Calculated properties

IrSr2, thin (110)-oriented layer, slab thickness of about 8 Å / PBEsol / DOS near EF (about ±0.2 eV): 0.867 states/eV per atom
AlGaGe, thin (110)-oriented layer, thickness: approx. 11 Å, indexing: ordered cell, substitution: Mg for outermost Al / PBEsol / DOS near EF (about ±0.2 eV): 0.388 states/eV per atom
K3YCl6 [R-3] / PET-MAD-S 1.6+D3(BJ) (machine-learned potential) / bulk modulus: 17 GPa
Ba4IrCuZn2 [P-6m2] / HSEsol / calculated energy band gap: 0.00 eV
cubic HgRbCsTe [F-43m], neutral Te-on-Hg antisite defect, periodic cell with 32 atoms / r²SCAN+D4 / total spin moment per cell: 2 μB / largest on-site spin moment: 0.794 μB
V [Im-3m] / AM05 / DOS near EF (about ±0.4 eV): 1.637 states/eV per atom
trigonal MoNbCr2N4 [P3m1], substitutional C on the N site (next to 3 Cr and 3 Nb), sublattice concentration 1/16 / BEEF-vdW / DOS near EF (about ±0.4 eV): 0.554 states/eV per atom
Mn2CaNP, thin (100)-oriented layer, thickness: approx. 7 Å, indexing: ordered cell, substitution: Zn for outermost Mn / HSE12s / largest on-site spin moment: 3.281 μB
Rh5Te8 [P-3m1], Se substituting for Te (3-fold site), 1 in 16 / revTPSS / DOS near EF (about ±0.4 eV): 0.549 states/eV per atom
cubic InPdPtZr [F-43m], neutral vacancy on the Pd sublattice, periodic cell with 32 atoms / HSE06 / DOS near EF (about ±0.4 eV): 0.474 states/eV per atom
tetragonal Mo2V [I4/mmm], neutral C interstitial defect, periodic cell with 27 atoms / PBEsol / DOS near EF (about ±0.4 eV): 0.576 states/eV per atom
Zr3AlN [Cmcm], (110) surface, 12.8 Å film / PET-OMat-S (machine-learned potential) / E_surf: 1.81 J m-2
monoclinic AgCrP2S6 (silver chromium thiophosphate) [P2/c], 2D sheet, number of layers: 1 / HSE06 (remark: not the ground state) / E_vac − E_CBM: 4.44 eV
Ca4PdIn [C2/c], (001) surface, 8.4 Å film / MACE-MPA-0 (machine-learned potential) / E_surf: 0.57 J m-2
tetragonal Hg5S2Se2Te [I-4m2] / Stillinger-Weber (force field) / lowest ω_opt(Γ) (< 0 if imaginary): 35.28 cm^-1
PtS2 (platinum(IV) sulfide), neutral vacancy on the S sublattice in a sheet, periodic cell with 36 atoms / HSE06 / calculated widest DOS gap near the Fermi level EF: 1.481 eV / calculated gap between the highest occupied and lowest unoccupied levels: 1.481 eV
HfTiSSe3, neutral S vacancy in a sheet, 36-atom cell, from the pure elements / PET-OMAD-S (machine-learned potential) / defect formation enthalpy ΔHf: 2.10 eV
hexagonal Ga2Cu3Sc [P6_3/mmc], substitutional Ti on the Sc site, sublattice concentration 1/6 / r²SCAN+rVV10 (remark: doubtful: it includes the strain energy of another functional's geometry) / substitution energy: 0.71 eV
cubic AgS2 [Pa-3], (001) face, 6.1 Å slab / vdW-DF-cx / workfunction: 5.22 eV
orthorhombic NiPd2Te2 [Ibam] / HISS / calculated energy band gap: 0.00 eV
cubic CeN (cerium mononitride) [Fm-3m], (110) face, 5.3 Å slab / optPBE-vdW / E_surf: 1.96 J m-2
Sr5MgIn4 [P4/mmm], (110) surface, 5.7 Å film / PBEsol / calculated energy band gap: 0.00 eV
cubic AuYBa2O6 [Fm-3m], neutral vacancy on the Y sublattice, periodic cell with 40 atoms / LDA / total spin moment per cell: 2.999 μB / largest on-site spin moment: 0.292 μB
TiTa [Cmmm], (100) surface, 9.3 Å film / HSE06 (remark: doubtful: the cells may differ in a second way, such as a distortion that only some of them made, so their differences needn't come from the stated change) / DOS near EF (about ±0.2 eV): 1.060 states/eV per atom